Simulation summary

[r2SCAN meta-GGA] CaZrO3 (P4mm), on the lattice of PbZrO3: electron effective mass m* = 0.67 m₀
[AM05+U] Li₂ZrMoO₆ (R3) (remark: doubtful): electron effective mass m* = 1.68 m₀